gas-phase dissociation ZrCl4(thf)⁻ → ZrCl3(thf)⁻ + Cl, thf: tetrahydrofuran
functional: ωB97M-V//ωB97X-D3(BJ)
remark: not checked against measurements; a ground state's spin is unsure; spin-contaminated
dissociation energy (T = 0 K): 5.29 eV

In-Ga-Zn oxide (amorphous, 3:1:1 metal atomic ratio), O atom (neighbours Ga at 2.11 Å (which has 5 O), In at 2.16 Å (6 O), In at 2.17 Å (6 O), In at 2.28 Å (4 O); 3.07 Å from the defect) at an O vacancy (charge +1; the missing O was bonded to 4 In; nearest metals In at 2.1 Å, In at 2.2 Å, In at 2.6 Å, In at 2.6 Å and In at 3.7 Å)
functional: HSE06 on r2SCAN geometries
remark: not checked against measurements; a learned potential made the glass; the structure isn't a minimum in HSE06; it may ionize in a larger cell; this form is never the stable one in HSE06
¹⁷O a<sub>iso</sub>: -64.5 MHz
¹⁷O hyperfine tensor eigenvalue closest to zero: -55.7 MHz
intermediate-magnitude ¹⁷O A-tensor principal component: -56.2 MHz
largest-magnitude principal value of the ¹⁷O hyperfine tensor: -81.5 MHz